Br4Cl3SV3 (space group Cm)
functional: HSE06
calculated Eg: 2.38 eV